Calculated properties

single W adatom on Cu(100) with Ga in a quarter of its top layer / transition-state theory on RPBE with r2SCAN+rVV10's prefactor (remark: not checked against measurements; the adatom is metastable, as it's lower once it enters or rearranges the surface; functionals disagree on its spin; the added element's arrangement is assumed; the prefactor is assumed, and may be tenfold off) / surface exchange rate per path for the adatom at 25 °C: 1.4e+08 s⁻¹ / surface exchange rate per path for the adatom at 100 °C: 9.6e+08 s⁻¹ / surface exchange rate per path for the adatom at 250 °C: 8.9e+09 s⁻¹ / surface exchange rate per path for the adatom at 400 °C: 3.1e+10 s⁻¹
o-hafnium oxide (No. 29), N substitutional on O, oxygen site having 3 hafnium neighbours, mean distance 2.10 Å, excess of spin-up over spin-down worth 1 μB at charge +4 and 0 μB at charge +3 / DD-r2SCAN (remark: it has rearranged away from the named sites; one charge is never the lowest (negative U); such barriers missed their lab check, and real ones can be far lower) / classical hole-capture energy barrier from the crossing of the configuration-coordinate curves, initial charge +3: 0.00 eV / Marcus barrier height for hole trapping at the defect with charge +3: 0.00 eV
cubic strontium titanate, Pt substitutional on Sr / r2SCAN with HSE06 band edges (remark: not converged with the cell's size; spin-orbit coupling matters here, and is left out; less sure for a partly filled d or f shell; a charge may not be stable; an unsure finite-size correction; the carriers may be the host's own; the host's gap is unsure) / transition level (5+/6+) above Ev: 0.28 eV / transition level (5+/6+) below Ec: 3.05 eV
Al_Ru at the RuAl(110)//Ti(0001) CSL interface, substituting on the most open Ru site, one antisite atom per 1.26 nm², matched at 10:18 surface cells, rotated by 5.3°, Ti strained by -2.2% and -4.2% / r2SCAN (remark: not checked against measurements; an idealized interface, with no sites tried inside the Ti; a lower structure may exist; a lower, rearranged form isn't counted) / energy change on moving the solute from a substitutional site in bulk RuAl to the segregation site: 0.59 eV
F_O in amorphous Ga-Zn oxide (Ga:Zn = 1:2), mean of 3 sites, coordination of the replaced O: 2 Ga + 1 Zn / HSE06 (remark: a learned potential made the glass; not checked against measurements) / Fermi level, counted upwards from the conduction band minimum, at which the ion takes two electrons and parts into a neutral O vacancy and a distant ion (charge +1): 0.23 eV
F-43m BP host with selenium incorporated at 1.56% of the phosphorus lattice positions (6.7×10²⁰ cm⁻³), neutral dopants in a periodic supercell, undoped r2SCAN lattice parameters, without SOC / r2SCAN (remark: the same calculation in HSE06 missed its lab check) / optical effective mass m*_opt from rigidly filling the undoped host's conduction band with as many electrons: 0.376 m0 / unscreened plasma frequency ħω_p (rigid-band model of the undoped host, same electron density): 1.57 eV
In₂O₃:Se (Ia-3, 6.25% of In sites, [Se] = 1.9×10²¹ cm⁻³), periodic supercell, dopant charge state q = 0, site next to 6 O, undoped r2SCAN cell parameters, site point group 1, SOC not included / HSE06 on r2SCAN geometries (remark: not checked against measurements; another form is close in energy, and other methods may prefer it) / EF − EC: 1.400 eV
In-Ga-Zn oxide (amorphous, 1:4:1 metal atomic ratio), H atom (neighbours Ga at 1.60 Å (which has 3 O), Ga at 2.07 Å (3 O); nearest O at 2.62 and 2.81 Å) at an O vacancy holding one H (charge 0; as H on metal; the missing O was bonded to 2 Ga and 1 Zn; nearest metals Ga at 1.8 Å, Ga at 1.9 Å, Zn at 2.1 Å, Zn at 3.5 Å and In at 3.7 Å) / LAK on r2SCAN geometries (remark: a learned potential made the glass; it may ionize in a larger cell; this form is never the stable one in HSE06) / s-projected atomic spin population (PAW sphere): -0.011 electrons
[Y(C₂H₄NO₂)₂(H₂O)₄]⁺ in aqueous solution, dodecahedral, singlet, ligand bound by 2 amine N and 2 carboxyl O; ligand, in any protonation state: glycinate / ωB97M-V/SMD//B3LYP-D4 with no outer waters / Y partial atomic charge (IAO): 1.40 e / mean intrinsic atomic orbital charge per glycinate ligand: -0.54 e / average intrinsic atomic orbital (IAO) charge per coordinated water molecule: 0.17 e / intrinsic atomic orbital (IAO) charge of the most positive hydrogen: 0.433 e
TiSi₂(001) (Strukturbericht C54, clean surface), F atom (in F4Ta; bonded to Ta; one of 2 alike) of reacted TaF5 (split into F4Ta (on Si and Ti) and F (on Ti)), coverage 0.64 × 10¹⁴ cm⁻² / r2SCAN ΔSCF on r2SCAN+rVV10 geometries (remark: not checked against measurements; the thin slab distorts; the surface is metastable, as it has a lower form; other products may be lower) / ΔEB(F 1s) + Φ(adsorbate-free surface), relative to the average over 5 F bonded to Ta in gaseous TaF₅: -4.77 eV / initial-state part of the F 1s shift (relative to F bonded to Ta in gaseous TaF5, a mean over 5 such atoms, after adding the adsorbate-free surface's work function): -2.03 eV / final-state (screening) part of the F 1s shift (relative to F bonded to Ta in gaseous TaF5, a mean over 5 such atoms, after adding the adsorbate-free surface's work function): -2.74 eV
splitting of surface-bound IrCl(CO)₃ into surface-bound Ir(CO)₃ and Cl on the Al/Ir-terminated (110) face of IrAl already carrying 7.8 adsorbed hydrogen atoms per square nanometer, 1.02 nm² surface supercell / r2SCAN+rVV10//rev-vdW-DF2 (remark: the same calculation in rev-vdW-DF2 missed its lab check on clean surfaces' barriers; a bond is so stretched that an adsorbate may be little more than its pieces; an adsorbed state may be short-lived) / activation energy from the adsorbed reactant: 0.29 eV
amorphous Ga-Zn oxide (Ga:Zn = 2:1), O atom (bonded to 1 Ga and 3 Zn; 2.44 Å from the defect) at an O vacancy holding two H (charge +2; as one H on metal and a hydroxyl; the missing O was bonded to 2 Ga and 1 Zn; nearest metals Ga at 1.7 Å, Zn at 2.0 Å, Ga at 2.5 Å, Zn at 2.9 Å and Ga at 3.1 Å) / HSE06 on r2SCAN geometries (remark: such values missed their lab check; a learned potential made the glass; includes a lasting rearrangement of the glass) / nuclear quadrupole coupling constant C_Q of ¹⁷O: 3.53 MHz
zinc-blende GaAs (F-43m), Se on As's site next to a vacancy of As, net spin 1 μB at charge +1 and 0 μB at charge 0 / HSE06 (remark: one charge is never the lowest (negative U); such values missed their lab check) / E_rel (q = 0, from the q = +1 geometry): 0.39 eV
decomposition of adsorbed SiCl(CH₃)₃ to adsorbed SiCl(CH₃)₂ and adsorbed CH₃ on the W(110) surface / harmonic transition-state theory on rev-vdW-DF2 (remark: this method missed its lab check on barriers; the path may rise further; a lower path, on which other bonds change too, may exist; only an estimate, as no saddle converged; further bonds break past the saddle) / base-10 logarithm of the forward reaction rate constant in s⁻¹ at 200 °C: 4.5 / base-10 logarithm of the forward reaction rate constant in s⁻¹ at 300 °C: 5.8 / base-10 logarithm of the forward reaction rate constant in s⁻¹ at 400 °C: 6.6 / log10 of the backward rate constant in site⁻¹ s⁻¹ at 300 °C and unit coverages: -4.7 / log10 of the reaction probability per gas-surface collision at 300 °C: -4.6
diamond-cubic Ge (Fd-3m), S on Ge's site next to a vacancy of Ge, at the measured lattice, charge +1, spin 1/2, about Cs symmetry, nucleus: Ge with 4 Ge at 2.44 to 2.48 Å, 2.48 Å from the atom with the most spin, mean of 2 alike / HSE06 (remark: probably depends on the cell's size; sensitive to the k-mesh; rough, as it's sensitive to the k-mesh; the isotropic part lacks core polarization) / isotropic ⁷³Ge hyperfine constant: -6.37 MHz / ⁷³Ge axial hyperfine parameter b (defined by A∥ = a + 2b): -2.48 MHz
Li-doped polar orthorhombic Hf₀.₅Zr₀.₅O₂ (Pca2₁) with Li on 6.25% of cation sites and charge-compensating vacancies on 4.69% of O sites, σ = 0, Hf₁₅Zr₁₅Li₂O₆₁ SQS (one configuration), monodomain, direction 1 = longest axis, direction 3 = +P defined from the fluorite structure / PBEsol (remark: not checked against measurements; the polar phase is strongly distorted) / elastic constant C11: 279 GPa / elastic constant C22: 361 GPa / elastic constant C33: 371 GPa / elastic constant C23: 125 GPa / elastic constant C13: 93 GPa / elastic constant C12: 123 GPa
substrate-free ultrathin film of anatase-type TiO₂ (parent space group I41/amd, (101) orientation, 6 cation layers), (2×1) surface supercell, unpassivated, 2 Al_Ti + 1 V_O per 39 Å², dopants in the central layers / LDA on r2SCAN+rVV10 geometries (remark: not checked against measurements) / solution energy (taking up corundum and giving off rutile TiO2): 0.991 eV per Al / size of the change in the vacuum-level discontinuity caused by doping: 0.15 eV
normal spinel magnesium aluminate, Ni interstitial defect / HSE06 (remark: a lower state may be missing; less sure for a partly filled d or f shell; a charge may not be stable; the carriers may be the host's own; the host's gap may be too narrow; this method missed its lab check) / triple donor level (2+/3+) above Ev: 0.15 eV / triple donor level (2+/3+) below Ec: 7.04 eV
CH₃N(CH₃)CHCH₂(ads) → N(CH₃)₂(ads) + CH₂CH(ads) on NiAl(100) with Al termination / optB88-vdW//rev-vdW-DF2 (remark: the same calculation in rev-vdW-DF2 missed its lab check) / activation energy from the adsorbed reactant: 0.94 eV / transition-state level on the energy profile, with the gas-phase reactant as zero: -1.56 eV
Pd-Al compound Pd₂Al₃ (No. 164), freestanding nanowire (growth direction [101̄0], diameter 0.64 nm), Al₉Pd₆ per period, 15 atoms in total / RPBE on rescaled r2SCAN geometries (remark: not checked against measurements; partly reconstructed from the ideal cut) / energy ΔE above the bulk crystalline phase (T = 0 K): 0.811 eV atom⁻¹ / excess energy per unit nominal surface area at 0 K: 1.28 J/m^2
gallium nitride (GaN), In-B pair (In_Ga–B_Ga), ground-state structure at each charge state q / HSE06 (remark: not checked against measurements) / algebraically smallest eigenvalue of Pij, the elastic dipole tensor, in the 0 charge state (positive if the crystal expands): -8.7 eV / intermediate eigenvalue of the elastic dipole tensor in charge state 0 (positive for lattice expansion): -8.1 eV / highest principal component of the elastic dipole tensor, P_max (charge state 0, positive for expansion of the host): -7.0 eV
sublimation Ga2(C6H14NO)2(Me)4(s) → Ga2(C6H14NO)2(Me)4(g) (C6H14NO has SMILES CC(C)N([O-])C(C)C), hypothetical P1̄ molecular crystal with the packing of its Al counterpart, primitive cell with Z = 1 / rev-vdW-DF2 (remark: this method missed its lab check on differences between like compounds; probably too high, as the crystal has no thermal expansion or disorder) / ΔS_subl (T = 298 K, P = 1 bar): 244 J/(mol K)
reaction Ir(CH2CHCHCH2)(Cp)* + O* → Ir(CH2CHCHCH)(Cp)* + OH* on Ir(100) / optB88-vdW//rev-vdW-DF2 (remark: the same calculation in rev-vdW-DF2 missed its lab check; the path may rise further; a lower path, on which other bonds change too, may exist; only an estimate, as no saddle converged) / activation energy relative to the separately adsorbed reactants: 0.53 eV
bare Ag(111), ordered monolayer of the alkyne C8H6 (R-C≡CH → RCC* + ½ H2, R = phenyl), 4.63 molecules per nm², 2 per cell / rev-vdW-DF2 / avg. no. of bonds to substrate: 3 per molecule / mean C_ads–Ag_surf bond length: 2.26 angstrom
clean anatase-TiO₂(101) slab, surface Ti atom (bonded to 5 O, and to O of the adsorbate; 0.7 Å below the adsorbate-free surface's top heavy atom) beside intact adsorbed H2O2, coverage 0.86 × 10¹⁴ cm⁻² / r2SCAN ΔSCF on r2SCAN+rVV10 geometries (remark: less sure for a transition metal in a compound) / Ti 2p3/2 core-level shift with respect to the substrate line: 0.02 eV / initial-state contribution to the Ti 2p3/2 core-level shift relative to the substrate peak: -0.18 eV / core-hole screening contribution to the Ti 2p3/2 BE shift relative to the substrate signal: 0.20 eV
Si replacing Hf near the interface of an amorphous HfO₂ layer on amorphous SiO₂, at a depth of 0.3 Å in amorphous HfO₂ from interface 2, 7-fold coordinated by O / HSE06 (remark: one site in one model; a metastable level; the glass itself may hold the carrier; not converged with the cell's size; this method missed its lab check; includes rebonding) / charge transition level above the a-HfO₂ VBM for +1 → 0, at the fixed geometry of the initial charge state: 2.72 eV / E_relax after vertical transition (+1 → 0): 2.16 eV / ΔQ = (Σ mi ΔR_i²)^½ between charge states +1 and 0: 12.2 amu^½ Å
4H-silicon carbide, P-Ga pair (P_Si–Ga_Si), ground-state structure at each charge state q / DD-r2SCAN (remark: not checked against measurements) / algebraically smallest eigenvalue of Pij, the elastic dipole tensor, in the 0 charge state (positive if the crystal expands): 1.8 eV / intermediate eigenvalue of the elastic dipole tensor in charge state 0 (positive for lattice expansion): 2.4 eV / highest principal component of the elastic dipole tensor, P_max (charge state 0, positive for expansion of the host): 2.7 eV
SiCl2I2 adsorbed on Si-terminated HfSi(210) (axes b < c < a) / detailed balance with unit sticking on r2SCAN+rVV10//rev-vdW-DF2 (remark: the same calculation in rev-vdW-DF2 missed its lab check on binding energies; a pose with a barely broken bond is lower; some starts fell apart, so it may be short-lived) / log10(k_des/s⁻¹) at 200 °C: -5.8 / log10(k_des/s⁻¹) at 300 °C: -1.9 / log10(k_des/s⁻¹) at 400 °C: 0.8
reaction Ru(CH2CHCHCH2)(PhEt)* → Ru(cyclo[C(CHCH3)CHCHCHCHCH])(CH2CHCHCH2)* + H* on Ru(10-11), PhEt: ethylbenzene / RPBE//rev-vdW-DF2 (remark: an adsorbate's ring lies on the surface, and has nearly left its metal) / activation energy from the adsorbed reactant: 0.88 eV
otherwise clean InN(10-10), reaction Al(CH3)2* + H* → AlCH3* + CH4(g) (elimination from an adsorbed fragment; the group's CH3 leaves with the other site's H) at two bonded surface atoms (In-H and N-Al(CH3)2), 1.61 nm² cell / HSE06-D3(BJ)//r2SCAN+rVV10 (remark: not checked against measurements; the surface rearranged as it relaxed) / Ea (relative to the path's starting point): 1.66 eV
bare Rh(111) surface, ordered monolayer of the thiol C6H5F9S (R-SH → RS* + ½ H2, R = 1H,1H,2H,2H-perfluorohexyl) / r2SCAN+rVV10 on rev-vdW-DF2 geometries (remark: this kind of calculation missed its lab check) / molecular areal density of lowest energy per molecule (candidates 2.3, 2.68 and 3.22): 3.22 molecules/nm²
Zn and Ti co-doped wurtzite Al₀.₆₇Sc₀.₃₃N (8.33% and 8.33% of cation sites, respectively), stress-free, single Al₂₄Sc₁₆Ti₄Zn₄N₄₈ special quasirandom structure, collective polarization reversal through the hexagonal-BN-like intermediate / PBEsol (remark: the same calculation in r2SCAN+rVV10 missed its lab check; real films switch at far lower fields) / Ec,int from the path's maximum slope, forward direction: 4.0 MV/cm / intrinsic coercive field for backward switching, from the steepest slope of the energy path: 3.0 MV/cm